{"compound": "AlAs₁₋ₓSbₓ (x = 0.0625)/ZnS₁₋ₓTeₓ (x = 0.375) grown on GaAs(110)", "method": "HSE06 + SOC", "E_v(first layer) - E_v(second layer) [eV]": 0.299, "calculated band gap of the first layer [eV]": 1.765, "calculated band gap of the second layer [eV]": 1.987}
{"compound": "α-CdP₂(100) on orthorhombic AlInN₂(010) [wurtzite (10-10)]", "method": "r²SCAN+rVV10 with HSE06 band edges", "E_v(film) - E_v(substrate) [eV]": 0.71, "E_c(film) - E_c(substrate) [eV]": 0.31}